Relaxed structures from a DFT study of interstitial H near the interface of Al2O3 on In-terminated InP(001)

They can include metastable forms and reference structures, such as a clean host or a free molecule. Learned potentials proposed many of the starting structures, and made any amorphous part.

A periodic cell (Al58H3In56O98P48, net moment 1 μB), relaxed in r2SCAN:
263
Lattice="11.8136 0 0 0 11.8136 0 0.3338 0.4991 31.6408" pbc="T T T"
In 0.521 0.135 0.001
In 6.433 5.726 0.026
In 11.499 6.299 0.146
O 7.924 10.866 0.089
In 8.966 3.059 0.173
In 6.097 0.042 0.446
In 8.983 9.277 0.904
In 2.949 9.076 0.998
P 4.598 4.655 1.561
P 7.444 1.762 1.74
P 10.286 4.666 1.7
P 1.388 7.375 1.833
P 7.368 7.533 1.754
P 1.47 1.621 1.875
P 10.719 10.818 1.884
P 4.571 10.629 2.036
In 9.014 0.318 3.229
In 0.038 3.273 3.193
In 5.958 3.285 3.186
In 3.166 6.042 3.16
In 8.857 6.118 3.259
In 0.099 9.093 3.308
In 3.023 0.316 3.41
In 6.021 8.996 3.369
P 1.609 4.651 4.679
P 10.394 7.592 4.717
P 7.54 10.581 4.695
P 4.577 1.78 4.761
P 10.424 1.799 4.755
P 7.436 4.652 4.775
P 4.459 7.584 4.773
P 1.584 10.549 4.807
In 6.036 0.231 6.187
In 0.066 0.256 6.2
In 3.033 3.191 6.222
In 0.119 6.137 6.161
In 5.974 6.136 6.237
In 8.961 9.094 6.21
In 8.937 3.219 6.253
In 3.053 9.091 6.277
P 1.558 1.711 7.692
P 7.475 1.708 7.708
P 4.497 4.664 7.711
P 10.448 4.692 7.688
P 1.548 7.61 7.703
P 7.463 7.634 7.688
P 4.547 10.59 7.698
P 10.42 10.579 7.688
In 3.04 0.237 9.166
In 8.949 0.23 9.18
In 5.986 3.19 9.171
In 11.895 3.19 9.169
In 3.026 6.138 9.177
In 8.957 6.164 9.153
In 5.994 9.1 9.182
In 11.881 9.096 9.166
P 4.503 1.724 10.649
P 7.474 4.686 10.627
P 4.519 7.599 10.647
P 1.535 10.583 10.637
P 10.428 1.706 10.655
P 1.533 4.687 10.653
P 10.422 7.618 10.662
P 7.471 10.569 10.658
In 6.008 0.265 12.113
In 3.011 3.208 12.101
In 8.955 3.216 12.097
In 6.011 6.143 12.144
In 2.988 9.059 12.068
In 8.932 9.078 12.131
In 11.881 0.223 12.163
In 11.88 6.139 12.166
P 4.484 10.54 13.476
P 1.518 1.779 13.596
P 7.481 1.77 13.575
P 10.413 4.644 13.645
P 4.503 4.656 13.589
P 1.534 7.641 13.635
P 10.368 10.553 13.629
P 7.512 7.583 13.651
In 3.047 0.24 14.908
In 6.002 9.165 14.973
In 8.928 0.295 15.076
In 5.956 3.174 15.08
In 3.016 6.115 15.054
In 11.779 9.025 15.132
In 11.85 3.183 15.186
In 8.962 6.072 15.183
P 4.618 7.583 16.448
P 1.425 10.738 16.374
P 4.641 1.469 16.453
P 7.288 10.765 16.472
P 7.437 4.569 16.65
P 1.571 4.697 16.596
P 10.411 1.641 16.674
P 10.496 7.446 16.751
In 2.974 9.111 17.458
In 8.819 9.115 17.554
In 3.034 2.92 17.656
In 6.322 6.423 17.972
In 0.327 0.405 18.196
In 8.838 2.976 18.184
O 1.479 7.947 18.356
In 6.025 0.339 18.461
In 0.473 6.152 18.465
O 7.29 8.102 18.607
O 1.491 2.017 18.784
O 7.753 1.394 19.15
O 4.412 3.3 19.16
H 9.595 4.055 19.305
O 2.637 10.146 19.31
O 8.585 10.241 19.367
O 3.324 5.97 19.671
Al 1.273 8.992 19.741
O 4.28 0.666 19.757
O 5.592 10.231 19.805
O 0.658 4.582 19.913
Al 7.104 9.289 19.923
Al 4.551 4.807 20
O 6.026 5.812 19.973
O 11.373 9.327 19.981
O 11.509 11.772 20.12
Al 1.075 2.902 20.239
Al 10.06 10.652 20.333
Al 3.937 10.831 20.325
O 11.683 6.93 20.628
Al 4.328 2.213 20.747
Al 7.908 1.403 20.962
O 11.357 2.455 20.999
O 6.195 2.158 21.127
Al 3.027 6.786 21.147
O 2.216 8.31 21.092
O 2.545 2.913 21.232
O 9.475 0.439 21.34
Al 0.384 5.478 21.4
O 7.104 8.224 21.387
Al 6.144 6.704 21.544
Al 10.911 8.322 21.494
O 4.697 4.001 21.591
O 9.519 9.537 21.614
O 8.473 3.046 21.7
Al 11.32 0.793 21.814
O 3.138 10.623 21.99
Al 10.201 3.242 22.128
Al 6.632 3.658 22.127
O 2.051 5.628 22.138
O 4.479 6.892 22.145
O 7.241 11.931 22.136
O 4.212 1.15 22.346
O 10.858 4.871 22.401
O 1.19 0.884 22.554
Al 3.007 4.054 22.594
O 6.854 5.423 22.558
O 9.805 7.37 22.634
Al 2.106 9.234 22.618
Al 8.414 8.555 22.684
O 0.287 9.045 22.669
Al 5.888 1.047 22.811
Al 8.887 11.501 23.012
Al 2.799 12.102 23.008
O 10.783 11.455 23.224
O 10.915 2.271 23.435
O 6.421 2.658 23.575
Al 10.177 6.003 23.652
O 1.549 3.705 23.771
O 2.815 8.079 23.787
O 4.08 4.726 23.881
O 8.476 9.967 23.864
Al 0.978 2.018 23.96
Al 3.754 6.544 23.978
O 7.539 7.689 24.023
Al 11.712 10.206 23.975
O 8.742 1.106 24.146
O 1.731 10.324 24.227
Al 7.152 6.001 24.255
O 8.855 5.178 24.448
O 6.067 0.415 24.587
O 2.727 1.208 24.552
O 11.656 6.333 24.595
Al 7.242 1.723 24.802
Al 1.118 5.078 24.883
O 5.242 6.822 24.88
Al 10.215 1.617 25.088
Al 2.336 8.964 25.248
Al 8.103 8.94 25.294
O 12.003 1.42 25.419
Al 4.962 4.545 25.401
O 6.703 4.744 25.427
O 2.551 5.934 25.406
O 10.939 9.544 25.406
O 6.294 9.554 25.585
O 9.386 7.573 25.753
Al 8.437 4.114 25.901
Al 11.304 7.746 25.873
O 10.135 3.304 25.961
Al 3.626 1.378 26.071
Al 5.345 8.154 26.07
Al 6.011 11.228 26.061
O 7.743 2.485 26.249
O 4.53 2.954 26.157
O 1.187 8.295 26.381
O 3.668 8.755 26.354
O 9.666 0.446 26.471
O 1 4.249 26.47
O 4.5 11.8 26.754
O 8.53 9.712 26.893
Al 10.209 10.503 26.873
Al 0.698 0.961 27.003
O 4.446 5.298 27.034
Al 11.345 3.561 27.231
Al 2.57 5.083 27.157
O 11.048 6.504 27.187
Al 9.282 6.625 27.236
O 6.531 7.44 27.239
O 12.027 11.152 27.225
O 2.334 1.454 27.322
O 8.596 5.029 27.442
O 6.87 12.08 27.406
Al 8.365 1.27 27.583
Al 2.55 8.071 27.742
Al 4.779 3.619 27.909
O 11.461 1.964 28.038
O 1.875 6.41 28.13
Al 5.529 6.316 28.278
Al 7.621 8.84 28.253
O 10.763 9.405 28.393
O 3.04 3.816 28.47
O 4.141 7.558 28.495
Al 5.341 12.14 28.545
Al 12.025 6.1 28.562
O 6.056 9.693 28.612
O 4.829 2.053 28.657
O 6.121 4.605 28.661
O 8.808 7.462 28.655
O 8.524 2.655 28.759
O 11.591 4.397 28.806
Al 0.363 10.338 28.757
Al 7.859 4.241 28.922
O 1.955 9.496 28.852
Al 3.011 1.871 28.971
O 9.161 12.091 29.006
O 3.633 11.917 29.341
Al 10.596 1.195 29.413
Al 5.151 8.55 29.558
Al 9.979 8.393 29.672
O 11.399 7.088 29.794
O 8.436 9.522 29.768
O 6.131 7.109 29.914
O 11.732 11.673 29.885
Al 2.983 10.465 29.968
Al 8.006 11.189 29.986
O 6.408 12.01 30.033
O 1.63 2.107 30.1
Al 0.467 3.454 30.177
H 3.678 6.147 30.477
O 8.108 4.832 30.62
O 10.84 2.446 30.734
O 4.147 9.354 30.705
In 3.265 4.562 30.978
H 3.912 2.953 31.075
O 1.139 4.761 31.136
O 10.416 8.503 31.411
O 2.089 10.809 31.431

A periodic cell (Al58H3In56O98P48, charge +1), relaxed in r2SCAN:
263
Lattice="11.8136 0 0 0 11.8136 0 0.3338 0.4991 31.6408" pbc="T T T"
In 6.458 5.729 0.041
In 0.442 0.161 0.051
O 7.922 10.85 0.066
In 2.754 3.338 0.241
In 11.527 6.314 0.167
In 9.006 3.111 0.255
In 6.08 11.815 0.4
In 8.933 9.23 0.934
In 2.944 9.139 0.974
P 4.53 4.751 1.573
P 7.402 1.764 1.699
P 10.318 4.702 1.742
P 1.53 1.726 1.801
P 1.386 7.437 1.825
P 7.343 7.494 1.819
P 10.643 10.793 1.873
P 4.563 10.66 2.045
In 8.964 0.315 3.222
In 11.842 3.211 3.209
In 5.904 3.27 3.162
In 3.077 6.093 3.223
In 8.868 6.127 3.314
In 0.066 9.124 3.315
In 2.977 0.36 3.38
In 5.987 9.002 3.387
P 1.559 4.643 4.697
P 10.395 7.61 4.744
P 7.505 10.587 4.704
P 4.54 1.79 4.758
P 10.373 1.789 4.755
P 7.39 4.644 4.752
P 4.426 7.599 4.794
P 1.565 10.579 4.789
In 6.002 0.239 6.188
In 11.851 0.262 6.197
In 3.012 3.206 6.231
In 8.891 3.214 6.245
In 0.092 6.138 6.189
In 5.95 6.135 6.237
In 8.938 9.107 6.218
In 3.01 9.116 6.28
P 1.532 1.717 7.688
P 7.442 1.709 7.713
P 4.478 4.67 7.718
P 10.406 4.686 7.685
P 1.527 7.619 7.711
P 7.439 7.636 7.683
P 4.517 10.599 7.699
P 10.4 10.587 7.693
In 3.012 0.246 9.165
In 8.926 0.235 9.178
In 5.962 3.194 9.177
In 11.867 3.192 9.162
In 3.007 6.146 9.179
In 8.93 6.167 9.153
In 5.969 9.103 9.174
In 11.857 9.101 9.17
P 1.511 4.688 10.646
P 7.454 4.689 10.631
P 4.504 7.602 10.649
P 1.515 10.586 10.639
P 4.479 1.725 10.651
P 10.408 1.707 10.654
P 10.4 7.618 10.662
P 7.449 10.568 10.653
In 5.989 0.265 12.104
In 2.988 3.211 12.096
In 8.94 3.218 12.092
In 5.995 6.146 12.142
In 2.972 9.063 12.062
In 8.911 9.08 12.124
In 11.861 0.226 12.158
In 11.863 6.141 12.158
P 4.471 10.54 13.476
P 1.5 1.779 13.597
P 7.468 1.768 13.569
P 10.402 4.643 13.642
P 4.489 4.653 13.585
P 1.524 7.639 13.63
P 10.35 10.554 13.627
P 7.498 7.586 13.653
In 3.031 0.238 14.896
In 3.009 6.116 15.043
In 5.986 9.165 14.969
In 8.918 0.301 15.067
In 5.946 3.17 15.066
In 11.768 9.025 15.113
In 11.84 3.187 15.181
In 8.947 6.066 15.169
P 4.632 1.462 16.445
P 4.611 7.579 16.449
P 1.413 10.732 16.367
P 7.284 10.763 16.471
P 7.425 4.563 16.646
P 1.574 4.692 16.591
P 10.393 1.648 16.679
P 10.487 7.442 16.738
In 2.958 9.103 17.444
In 8.815 9.11 17.538
In 3.049 2.929 17.65
In 6.322 6.421 17.962
In 0.328 0.417 18.167
In 8.814 2.977 18.179
In 6.016 0.33 18.431
In 0.441 6.154 18.423
O 1.482 7.928 18.363
O 7.298 8.092 18.607
O 1.497 2.023 18.772
O 7.696 1.424 19.19
O 4.449 3.268 19.168
O 2.635 10.131 19.31
H 9.531 4.015 19.367
O 8.598 10.229 19.371
O 3.361 5.946 19.679
Al 1.282 8.969 19.747
O 4.307 0.65 19.793
O 5.592 10.21 19.8
O 0.637 4.599 19.898
Al 7.107 9.284 19.91
Al 4.59 4.788 19.987
O 6.069 5.789 19.985
O 11.39 9.342 20.001
O 11.505 11.792 20.1
Al 1.068 2.921 20.209
Al 10.079 10.658 20.309
Al 3.942 10.803 20.312
O 11.681 6.957 20.636
Al 4.31 2.2 20.757
Al 7.915 1.386 20.98
O 11.359 2.474 20.99
O 2.234 8.287 21.097
O 2.55 2.919 21.199
Al 3.043 6.762 21.151
O 9.489 0.47 21.339
O 6.202 2.105 21.282
Al 0.358 5.493 21.385
O 7.119 8.229 21.387
Al 6.147 6.711 21.536
Al 10.932 8.348 21.51
O 4.729 3.974 21.579
O 9.544 9.603 21.648
Al 11.337 0.804 21.786
O 8.439 3.053 21.765
O 3.162 10.597 21.986
Al 10.2 3.249 22.121
Al 6.637 3.677 22.131
O 2.032 5.617 22.122
O 7.26 11.869 22.129
O 4.49 6.855 22.157
O 4.189 1.139 22.379
O 10.826 4.887 22.396
O 1.201 0.881 22.53
Al 2.976 4.063 22.549
O 6.814 5.435 22.61
O 9.805 7.398 22.618
Al 2.145 9.204 22.622
Al 8.427 8.589 22.676
O 0.319 9.05 22.691
Al 5.866 0.93 22.762
Al 8.936 11.466 22.976
Al 2.778 12.049 23.015
O 10.812 11.476 23.232
O 10.935 2.284 23.421
Al 10.137 6.027 23.645
O 1.561 3.694 23.737
O 6.323 2.842 23.757
O 2.887 8.084 23.803
Al 0.999 2.008 23.945
O 4.107 4.667 23.853
O 8.503 9.987 23.882
O 7.587 7.725 24.012
Al 11.75 10.226 23.984
O 8.751 1.13 24.075
Al 3.814 6.508 24.06
O 1.784 10.335 24.229
Al 7.062 6.104 24.275
O 8.788 5.19 24.442
O 6.08 0.437 24.541
O 2.716 1.178 24.543
O 11.645 6.338 24.56
Al 7.288 1.69 24.792
Al 1.123 5.093 24.821
Al 5.229 3.839 24.881
O 5.316 6.95 24.862
Al 10.254 1.586 25.03
Al 2.396 8.962 25.249
O 2.556 5.953 25.332
Al 8.131 8.947 25.293
O 12.02 1.373 25.388
O 10.952 9.554 25.398
O 6.618 4.838 25.541
O 6.318 9.585 25.545
O 9.432 7.562 25.717
Al 11.331 7.755 25.826
O 10.22 3.31 25.923
Al 8.597 4.095 25.864
Al 6.027 11.232 26.035
Al 3.583 1.263 26.073
O 4.599 2.762 26.086
Al 5.372 8.234 26.12
O 7.792 2.525 26.199
O 1.191 8.332 26.348
O 9.66 0.43 26.399
O 1.023 4.27 26.397
O 3.671 8.715 26.445
O 4.497 11.714 26.729
O 8.546 9.673 26.905
Al 10.216 10.483 26.888
Al 0.672 0.938 26.996
O 4.454 5.263 27.011
Al 2.628 5.087 27.058
Al 6.157 5.671 27.129
O 6.663 7.352 27.077
Al 11.431 3.571 27.211
O 11.105 6.527 27.171
Al 9.358 6.652 27.218
O 2.317 1.37 27.309
O 11.969 11.152 27.252
O 6.868 12.131 27.336
O 8.595 5.068 27.373
Al 8.417 1.224 27.523
Al 4.737 3.594 27.826
Al 2.419 8.158 27.758
O 11.492 1.989 28.01
O 1.909 6.415 28.057
O 2.999 3.742 28.28
O 6.331 4.356 28.332
Al 7.63 8.76 28.27
O 10.751 9.425 28.447
O 5.991 9.504 28.405
Al 5.316 12.155 28.517
O 4.822 2.05 28.61
Al 12.078 6.115 28.553
O 8.844 2.625 28.671
O 8.851 7.421 28.654
O 11.655 4.419 28.787
O 3.879 7.661 28.774
Al 12.103 10.438 28.842
Al 2.998 1.914 28.931
Al 7.999 4.144 28.901
O 1.881 9.577 28.863
O 9.154 12.059 28.949
H 3.725 6.774 29.112
O 3.629 11.947 29.315
Al 10.477 1.372 29.378
Al 5.198 8.532 29.617
Al 9.984 8.374 29.69
O 11.465 7.1 29.797
O 8.395 9.489 29.751
O 11.646 11.811 29.901
Al 2.971 10.511 29.959
Al 8.038 11.165 29.971
O 6.411 11.928 29.961
O 1.697 2.172 30.141
O 6.224 7.259 30.094
Al 0.539 3.518 30.184
O 8.108 4.744 30.583
O 10.863 2.558 30.736
O 4.204 9.481 30.695
H 4.243 3.127 30.782
O 1.275 4.79 31.161
O 10.368 8.454 31.426
O 2.045 10.848 31.406

A periodic cell (Al58H3In56O98P48, net moment 1 μB), relaxed in r2SCAN:
263
Lattice="11.8136 0 0 0 11.8136 0 0.3338 0.4991 31.6408" pbc="T T T"
In 0.551 0.133 0.074
In 9.006 3.051 0.116
O 7.961 10.885 0.111
In 11.492 6.281 0.189
In 2.773 3.407 0.315
In 6.841 5.587 0.322
In 6.108 0.027 0.44
In 2.964 9.064 1.001
In 8.987 9.268 0.961
P 4.48 4.873 1.627
P 7.41 1.814 1.693
P 10.262 4.656 1.721
P 1.547 1.749 1.82
P 1.342 7.43 1.859
P 7.338 7.655 1.912
P 10.688 10.841 1.881
P 4.548 10.659 2.031
In 5.87 3.332 3.131
In 8.964 0.356 3.208
In 11.827 3.237 3.203
In 3.015 6.098 3.294
In 8.857 6.161 3.297
In 0.069 9.149 3.333
In 2.984 0.368 3.383
In 5.98 9.107 3.473
P 7.375 4.677 4.743
P 4.542 1.819 4.752
P 10.369 1.814 4.762
P 1.507 4.652 4.755
P 4.406 7.641 4.816
P 10.386 7.633 4.753
P 1.566 10.605 4.81
P 7.516 10.674 4.759
In 5.997 0.306 6.22
In 11.843 0.289 6.202
In 3.005 3.218 6.235
In 8.877 3.248 6.234
In 5.938 6.167 6.232
In 11.876 6.168 6.22
In 8.931 9.135 6.223
In 3.004 9.145 6.307
P 1.524 1.738 7.7
P 7.442 1.762 7.739
P 4.471 4.694 7.717
P 10.379 4.71 7.703
P 1.513 7.647 7.73
P 7.428 7.663 7.687
P 4.513 10.639 7.713
P 10.395 10.612 7.702
In 3.002 0.272 9.179
In 8.921 0.263 9.18
In 5.952 3.235 9.191
In 11.856 3.217 9.163
In 3 6.168 9.178
In 8.91 6.195 9.163
In 5.962 9.133 9.175
In 11.847 9.129 9.182
P 1.503 4.712 10.646
P 7.442 4.721 10.649
P 4.497 7.626 10.647
P 1.506 10.612 10.65
P 10.403 1.731 10.659
P 4.473 1.754 10.656
P 10.389 7.642 10.667
P 7.445 10.594 10.655
In 5.983 0.29 12.102
In 2.98 3.237 12.097
In 8.932 3.242 12.093
In 2.964 9.082 12.061
In 8.904 9.105 12.126
In 11.853 0.25 12.164
In 5.982 6.177 12.151
In 11.855 6.163 12.156
P 4.465 10.56 13.466
P 1.496 1.803 13.594
P 7.461 1.79 13.566
P 4.479 4.678 13.585
P 10.395 4.665 13.638
P 1.515 7.659 13.626
P 10.344 10.574 13.627
P 7.494 7.609 13.653
In 3.03 0.261 14.89
In 2.996 6.136 15.043
In 5.98 9.188 14.961
In 8.908 0.32 15.065
In 5.936 3.193 15.062
In 11.76 9.041 15.114
In 11.832 3.207 15.175
In 8.946 6.089 15.17
P 4.632 1.479 16.433
P 4.607 7.598 16.433
P 1.412 10.748 16.352
P 7.275 10.779 16.461
P 7.424 4.58 16.633
P 1.56 4.712 16.583
P 10.394 1.663 16.662
P 10.486 7.459 16.736
In 2.964 9.127 17.433
In 8.807 9.125 17.529
In 3.028 2.935 17.629
In 6.314 6.436 17.945
In 0.315 0.418 18.156
In 8.825 2.996 18.169
O 1.48 7.954 18.34
In 6.026 0.346 18.432
In 0.46 6.167 18.439
O 7.292 8.105 18.594
O 1.484 2.022 18.751
O 7.748 1.405 19.137
O 4.421 3.298 19.131
H 9.565 4.064 19.312
O 2.641 10.152 19.294
O 8.585 10.245 19.349
O 3.316 5.958 19.641
O 4.292 0.664 19.74
Al 1.283 8.998 19.725
O 5.596 10.227 19.795
O 0.64 4.582 19.883
O 6.027 5.814 19.947
Al 7.106 9.29 19.908
Al 4.554 4.808 19.968
O 11.384 9.334 19.967
O 11.508 11.778 20.085
Al 1.066 2.906 20.203
Al 10.066 10.652 20.303
Al 3.946 10.827 20.303
O 11.684 6.935 20.603
Al 4.329 2.217 20.713
Al 7.914 1.405 20.943
O 11.359 2.455 20.985
O 6.2 2.16 21.124
Al 3.02 6.775 21.117
O 2.224 8.307 21.074
O 2.543 2.909 21.185
O 9.482 0.444 21.318
Al 0.373 5.477 21.369
O 7.104 8.225 21.378
Al 6.138 6.704 21.516
Al 10.923 8.329 21.473
O 4.696 3.999 21.558
O 9.526 9.545 21.591
O 8.471 3.046 21.702
Al 11.332 0.784 21.775
O 3.152 10.617 21.972
Al 10.205 3.24 22.118
Al 6.636 3.669 22.106
O 2.039 5.618 22.11
O 4.471 6.862 22.11
O 7.249 11.941 22.126
O 4.209 1.162 22.322
O 10.858 4.872 22.385
O 1.199 0.88 22.522
Al 2.996 4.045 22.543
O 6.848 5.433 22.543
O 9.815 7.377 22.601
Al 2.126 9.223 22.607
Al 8.426 8.561 22.66
O 0.303 9.04 22.652
Al 5.885 1.055 22.779
Al 8.911 11.5 22.983
Al 2.806 12.096 22.972
O 10.806 11.45 23.193
O 10.925 2.28 23.428
O 6.388 2.685 23.576
Al 10.165 6.012 23.626
O 1.556 3.685 23.726
O 4.082 4.684 23.85
O 2.855 8.077 23.77
O 8.511 9.975 23.845
Al 0.976 2.005 23.931
Al 3.769 6.514 23.97
O 7.595 7.7 24.02
Al 11.734 10.202 23.956
O 8.761 1.104 24.117
Al 7.113 6.032 24.246
O 1.75 10.3 24.224
O 8.848 5.189 24.424
O 2.735 1.162 24.532
O 6.077 0.42 24.561
O 11.641 6.339 24.576
Al 7.261 1.721 24.759
Al 1.1 5.076 24.812
O 5.297 6.887 24.759
Al 10.229 1.618 25.074
Al 2.368 8.937 25.239
Al 5.024 4.276 25.256
O 2.524 5.942 25.326
Al 8.171 8.946 25.274
O 12.016 1.391 25.389
O 6.702 4.73 25.391
O 10.965 9.54 25.392
O 6.36 9.579 25.565
O 9.417 7.582 25.766
Al 8.46 4.113 25.859
Al 11.329 7.738 25.87
Al 3.637 1.267 26.046
O 10.155 3.3 25.954
Al 5.403 8.181 25.959
Al 6.057 11.241 26.035
O 4.621 2.781 26.104
O 7.766 2.477 26.199
O 0.985 4.239 26.393
O 1.217 8.284 26.376
O 3.714 8.686 26.359
O 9.692 0.441 26.452
O 4.432 5.18 26.811
O 4.534 11.722 26.751
O 8.581 9.73 26.877
Al 10.262 10.507 26.862
Al 0.718 0.943 26.972
Al 2.555 5.024 27.06
O 6.531 7.378 27.134
Al 11.37 3.565 27.223
O 11.069 6.511 27.206
Al 9.302 6.628 27.24
O 12.044 11.138 27.218
O 2.364 1.369 27.3
O 8.604 5.039 27.39
O 6.903 12.053 27.402
Al 8.397 1.262 27.56
Al 2.588 8.021 27.727
Al 4.776 3.565 27.836
Al 5.472 6.196 27.903
O 11.512 1.964 28.014
O 1.917 6.369 28.071
O 3.042 3.741 28.284
Al 7.722 8.904 28.252
O 10.808 9.384 28.398
O 6.105 4.635 28.547
O 4.204 7.375 28.522
Al 5.376 12.149 28.547
O 4.869 2.045 28.649
Al 12.074 6.11 28.566
O 6.111 9.52 28.643
O 8.465 2.641 28.691
O 8.801 7.471 28.661
Al 0.414 10.318 28.747
Al 7.856 4.235 28.847
O 11.678 4.4 28.799
O 2.011 9.467 28.824
Al 3.039 1.883 28.931
O 9.237 12.126 29.011
O 3.682 11.905 29.33
Al 10.703 1.183 29.413
Al 5.152 8.454 29.575
Al 10.015 8.385 29.69
O 8.514 9.571 29.75
O 11.475 7.106 29.811
O 11.829 11.667 29.877
Al 3.01 10.463 29.96
Al 8.093 11.232 30.014
O 6.451 11.96 30.013
O 1.728 2.131 30.123
Al 0.576 3.485 30.179
O 5.944 7 30.335
O 8.273 4.811 30.469
H 5.174 6.454 30.56
O 10.923 2.459 30.704
O 4.125 9.292 30.672
H 4.228 3.182 30.828
O 1.265 4.758 31.183
O 10.344 8.427 31.445
O 2.124 10.813 31.425
